First-principles data

Q: What does DD-RSH-CAM give for Ti-site Cr (Cr_Ti) in tetragonal perovskite BaTiO3 (remark: the perfect host is probably unstable at 0 K; a further charge may be stable; this method missed its lab check)?
A: The highest stable charge state is 2 e and the lowest stable charge state is -1 e.

Task: estimate the DD-RSH-CAM result for interstitial Ta in CuAu-ordered GaAlAs2 (P-4m2) (an ordered alloy) (remark: a lower state may be missing; this method missed its lab check).
Answer: highest stable charge state 2 e and lowest stable charge state -1 e

Q: What does DD-RSH-CAM give for Sb-site S (S_Sb) in InSb (remark: a further charge may be stable; this method missed its lab check)?
A: The highest stable charge state is 1 e and the lowest stable charge state is 0.00 e.

Q: What does HSE06 give for Ga-site Ru (Ru_Ga) in GaSb?
A: The highest stable charge state is 1 e and the lowest stable charge state is -1 e.

Q: What does r2SCAN with HSE06 band edges give for a Ti interstitial defect (Ti_i) in GaP (remark: a lower state may be missing; a charge may not be stable)?
A: The highest stable charge state is 3 e and the lowest stable charge state is -1 e.

Task: estimate the r2SCAN with HSE06 band edges result for Zr-site Au (Au_Zr) in HfZrO4 (Cmmm).
Answer: highest stable charge state 1 e and lowest stable charge state -3 e

Task: estimate the DD-RSH-CAM result for Hf-site As (As_Hf) in ferroelectric orthorhombic HfO2 (remark: this method missed its lab check).
Answer: highest stable charge state 1 e and lowest stable charge state -1 e

Task: estimate the r2SCAN+rVV10 with HSE06 band edges result for a Na interstitial defect (Na_i) in wurtzite CdS (remark: a lower state may be missing).
Answer: highest stable charge state 1 e and lowest stable charge state 0.00 e

Task: estimate the HSE06 result for an Ag interstitial defect (Ag_i) in Ge (remark: a lower state may be missing; this method missed its lab check).
Answer: highest stable charge state 1 e and lowest stable charge state 0.00 e

Q: What does DD-RSH-CAM give for a Ta interstitial defect (Ta_i) in monoclinic As2Se3 (remark: a lower state may be missing; a further charge may be stable; this method missed its lab check)?
A: The highest stable charge state is 4 e.

Q: What does DD-RSH-CAM give for an O interstitial defect (O_i) in B4C (Cm) (remark: a lower state may be missing; a further charge may be stable; a charge may not be stable; this method missed its lab check)?
A: The highest stable charge state is 0.00 e and the lowest stable charge state is -2 e.

Task: estimate the r2SCAN with HSE06 band edges result for interstitial Mg in YAl3N4 (Cm) (an ordered alloy) (remark: a lower state may be missing; a further charge may be stable).
Answer: highest stable charge state 2 e and lowest stable charge state 0.00 e